{"compound": "HfS2 (P-3m1) with Nb on 4.17% of the Hf sites (6.2×10²⁰ cm⁻³)", "system": "bulk layered crystal, periodic array of neutral dopants, at the undoped r2SCAN+rVV10 lattice, site symmetry 2/m, no spin-orbit coupling", "method": "TASK on r²SCAN+rVV10 geometries", "remark": "not checked against measurements; another form is close in energy, and other methods may prefer it", "average minority-spin Nb d-level energy in the conduction band above the valence-band edge [eV]": 2.06, "minority-spin Nb d resonant band minimum in the conduction band relative to the VBM [eV]": 1.81, "top of the minority-spin Nb d level in the conduction band above the valence band edge [eV]": 2.65, "electron filling of the minority-spin niobium d level within the conduction band [%]": 0.0, "minority-spin Nb d conduction-band level weight on Nb [%]": 41}